Computed values

Formula, Symmetry, Case, Method, Result
CaSbO2Cl, P21/m, (10-1) surface, r2SCAN+rVV10, surface energy 0.44 J/m2
Nb₃Zr (011) surface, No. 71, -, r²SCAN, surface energy 2.03 J/m2
As₂Ba₂Zn, No. 72, -, r2SCAN+rVV10, energy of formation -1.17 eV/atom
SrMg2Sb2, P-3m1, temperature: 300, GGA-PBEsol, lattice thermal conductivity along c at 300 K by the Boltzmann equation in PBEsol 6.31 W/(m K)